First-principles data

Zr3RhCo2Ga3 (P-62m), (10-10) surface, 18.0 Å film by DFT-PBEsol -> work function Φ 4.0 eV
(11-20) hexagonal AlC2Nb4P surface (P-6m2, no. 187), d_slab = 6.4 Å by DFT-PBEsol -> work function Φ 3.8 eV
(11-20) rhombohedral Se2SmTl surface (R-3m, no. 166), d_slab = 4.2 Å by DFT-PBEsol -> work function Φ 4.8 eV
(100) tetragonal HfP2Ti3 surface (I4mm, no. 107), d_slab = 3.6 Å by DFT-PBEsol -> work function Φ 3.7 eV
HfIrSn, thin (110)-oriented layer, ≈9 Å thick, Ir → Ru substitution at the outermost Ir sites by BEEF-vdW -> work function Φ 4.2 eV
(101) tetragonal B2Ta3 surface (P4/mbm, no. 127), d_slab = 5.8 Å by DFT-PBEsol -> work function Φ 4.0 eV
Ag6Al, (101) film, about 9 Å thick ({771} on the underlying cubic axes), with Au for the outermost Ag by GAM -> work function Φ 4.2 eV
Mg4PdZn2 (R-3m), (0001) surface, 7.2 Å film by DFT (LDA) -> work function Φ 3.6 eV
(110) cubic AgCuHfIn surface (F-43m, no. 216), d_slab = 13.8 Å by optB88-vdW (remark: doubtful: the cells may differ in a second way, such as a distortion that only some of them made, so their differences needn't come from the stated change) -> work function Φ 4.5 eV
(11-20) rhombohedral Ni2PdPt surface (R3m, no. 160), d_slab = 8.0 Å by DFT (r2SCAN) -> work function Φ 4.7 eV
BPd6Zn2, thin (111)-oriented layer, ca. 9 Å thick, in the ordered crystal's own setting, outermost Pd sites occupied by Pt by DFT (r2SCAN) -> work function Φ 5.4 eV
Mo3Nb2S7Se3, neutral niobium-on-selenium antisite defect (site 2 of 3) in a sheet, 30-site supercell by MS-PBEl (remark: doubtful) -> work function Φ 5.7 eV
Mn4AlC2As (P-6m2), (11-20) surface, 4.4 Å film by hybrid DFT (HSE06) (remark: doubtful) -> work function Φ 4.4 eV
(010) double perovskite Ca2FeO6Re surface, d_slab = 11.1 Å by DFT (r2SCAN) (remark: doubtful) -> work function Φ 4.4 eV
(100) tetragonal BaIn2IrPd surface (P4/nmm, no. 129), d_slab = 9.3 Å by DFT (LDA) -> work function Φ 3.5 eV
(001) cubic AlSe8V4 surface (F-43m, no. 216), d_slab = 15.1 Å by DFT-PBEsol -> work function Φ 5.1 eV
Ta10Nb, (001) film, about 7 Å thick ({510} on the underlying cubic axes), with V for the outermost Ta by DFT (r2SCAN) -> work function Φ 3.8 eV
(10-10) hexagonal Cu2V surface (P6/mmm, no. 191), d_slab = 10.7 Å by DFT-PBEsol -> work function Φ 5.2 eV
ZrPdSi (P-62m), (10-10) surface, 5.7 Å film by hybrid DFT (HSE06) -> work function Φ 3.3 eV
(10-10) hexagonal AlMgY surface (P63/mmc, no. 194), d_slab = 4.4 Å by SOGGA -> work function Φ 3.1 eV
(100) tetragonal Sb5ScY4 surface (I4/m, no. 87), d_slab = 9.6 Å by DFT-PBEsol -> work function Φ 4.2 eV
GaMg3, thin (111)-oriented layer, ≈12 Å thick, Ga → Sn substitution at the outermost Ga sites by DFT (r2SCAN) -> work function Φ 3.7 eV
(0001) hexagonal Ni3Rh surface (P63/mmc, no. 194), d_slab = 8.2 Å by DFT (r2SCAN) -> work function Φ 5.0 eV
(100) tetragonal AsSr2 surface (I4/mmm, no. 139), d_slab = 9.5 Å by HSEsol (remark: doubtful) -> work function Φ 2.2 eV